First-principles data

[HSE06] MgZn3Si2S8 (space group R-3m) (remark: doubtful: it includes the strain energy of another functional's geometry): formation energy referenced to the Fd-3m phases of Mg2SiS4 and Zn2SiS4 = 1.301 meV atom⁻¹